First-principles data

r²SCAN+rVV10 gives Cl1 I3 Te1(211) surface (Pmn2₁) a γ_surf of 0.2 J/m^2.